compound & space group & case & method & remark & highest optical phonon frequency at Γ [cm^-1] \\
\hline
LaAuSO2 & P21 & -1.2% biaxial strain in the (001) plane & DFT-PBEsol & without LO-TO splitting & 574 \\
AsLi$_{2}$PZn$_{2}$ & Cm & - & DFT-PBEsol & without LO-TO splitting & 337 \\
GaRb$_{2}$Se$_{6}$Tl & Cm & - & DFT-PBEsol & doubtful: differences from other cells or methods may come from unequal k-meshes, smearings or other settings; without LO-TO splitting & 183 \\
ordered AlP$_{0.4}$As$_{0.6}$ & I-4m2 & (110) biaxial strain, ε = -1% & DFT (r2SCAN) & without LO-TO splitting & 454 \\
MgNOSc & P4/mmm & at 10 gigapascals & DFT-PBEsol & without LO-TO splitting & 575 \\
MoV$_{4}$ & R-3m & at 4 gigapascals & PET-OMAD-S (machine-learned potential) & without LO-TO splitting & 266 \\
K3AuO2 & Ibam & on the lattice of K3AgO2 & DFT-PBEsol & without LO-TO splitting & 489 \\
GeNbNi & P4/nmm & - & DFT-PBEsol & without LO-TO splitting & 302 \\
Ag2CdI4 & P-42m & - & PET-MAD-S 1.6 (machine-learned potential) & without LO-TO splitting & 144 \\
ordered Hg$_{0.25}$Cd$_{0.75}$Te & Pmm2 & - & DFT-PBEsol & without LO-TO splitting & 153 \\
Cs$_{2}$Li$_{2}$SeTe & P4mm & - & SevenNet-0 (machine-learned potential) & without LO-TO splitting & 266 \\
B$_{2}$CuPt & I-4m2 & at 4.5 gigapascals & PET-MAD-S 1.6 (machine-learned potential) & without LO-TO splitting & 987 \\
Ni3Sn & P63/mmc & +1.6% biaxial strain in the (10-10) plane & DFT-PBEsol & without LO-TO splitting & 264 \\
Ga$_{2}$NiSe$_{4}$ & P-42m & - & PET-OMat-S (machine-learned potential) & without LO-TO splitting & 247 \\
Sn$_{4}$Sr & I4/mmm & - & DFT-PBEsol & without LO-TO splitting & 163 \\
Cd$_{2}$Te$_{3}$Zn & P3m1 & under biaxial strain of +1% in the (0001) plane, other dimensions fixed & Stillinger-Weber (force field) & without LO-TO splitting & 257 \\